Calculated properties

copper (Cu) (Fm-3m, No. 225), decohesion at a (100) layer of palladium atoms substituting for copper, palladium sheet concentration 3.92/nm², equivalent to 1 in every 4 primitive planar cells, neutral supercell, split at an interlayer distance of 1.79 Å / PBEsol on rescaled r²SCAN geometries (remark: not checked against measurements) / relaxed work of separation (both faces together) 3.62 J/m²
Ir (Fm-3m), cleavage through a sheet of Te on Ir sites in the (111) plane, 3.91 Te per nm² or 1 per 4 primitive cells of the plane, neutral cell, cut between atomic planes 2.22 Å apart / PBEsol on rescaled r²SCAN geometries (remark: not checked against measurements) / relaxed work of separation (both faces together) 3.41 J/m²